Computed values

rev-vdW-DF2 run on antiparallel (AP) bilayer CdBr2 at 50% of the sliding displacement from AbC/AcB to AbC/BaC, site letters run upward through the stack, cations lowercase and anions uppercase (remark: not checked against measurements; sensitive to the choice of valence shells) finished: energy relative to AbC AcB stacking = 13.50 meV per unit cell, interlayer spacing between the facing atomic planes = 3.265 Å
rev-vdW-DF2 run on ZrS2-supported SnSSe layer (Se-Sn-S upward) in AbC BaC registry, stacking listed bottom to top, anions in uppercase, layers strained to a common in-plane lattice constant (remark: not checked against measurements; sensitive to the choice of valence shells) finished: energy relative to AbC AcB stacking = 16.70 meV per unit cell, interlayer spacing between the facing atomic planes = 3.086 Å
optB86b-vdW run on an antiparallel bilayer of CdI2-type ZnBr2 midway between AbC AcB and AbC BaC stacking, sites lettered from the bottom, anions in capitals (remark: not checked against measurements; sensitive to the choice of valence shells) finished: energy relative to AbC AcB stacking = 11.64 meV per unit cell, interlayer spacing between the facing atomic planes = 3.349 Å
rev-vdW-DF2 run on monolayer CdCl2 on monolayer ZrSe2 in antiparallel AbC BaC stacking, stacking listed bottom to top, anions in uppercase, layers strained to a common in-plane lattice constant (remark: not checked against measurements; sensitive to the choice of valence shells) finished: energy relative to AbC AcB stacking = 9.38 meV per unit cell, interlayer spacing between the facing atomic planes = 3.095 Å